LDA run on Hg2SnSiAs4 (I-4), +2% biaxial strain in the (001) plane finished: energy relative to the unstrained cell = 4.607 meV/atom, mean in-plane stress, positive in tension = 1.436 GPa
PBEsol0 run on Cl6KMgP (P312), biaxial ε_∥ = +3.6%, (10-10) plane finished: theoretical band gap = 4.82 eV
PET-OMat-S (machine-learned potential) run on Pb2SSnTe2 (P3m1), (0001) biaxial strain, ε_∥ = +1.6%, ε_⊥ = 0 (remark: without LO-TO splitting) finished: highest zone-center phonon frequency = 162 cm-1
HSE06+D3 run on SSe3SnZr (P3m1), under an applied pressure of 1.5 GPa finished: theoretical band gap = 1.12 eV
SevenNet-l3i5 (machine-learned potential) run on PbGe3 (I-42d) finished: formation energy = 0.14 eV/atom
r2SCAN+D3(BJ) run on AgGaS2 (P3m1) finished: formation energy = -0.55 eV/atom; vs experiment: AgGaS2 (I-42d): formation enthalpy = -302.8 kJ/mol (298 K, EMF)
OFR2 run on Al4LaNb2 (I4/mmm) finished: formation energy = -0.39 eV/atom
MVS run on SrGaB2O6 (R-3), +1% biaxial strain in the (0001) plane finished: density of states within about 0.2 eV of the Fermi level = 0.756 states/eV per atom